First-principles data

r²SCAN predicts that Sr₂Zn₃Ge (space group Fmmm) has an interband ε2 (0.5 eV) of 60, an interband ε2 (0.75 eV) of 50, an interband ε2 (1 eV) of 33, an interband ε2 (1.25 eV) of 27, an interband ε2 (1.5 eV) of 25 and an interband ε2 (2 eV) of 11.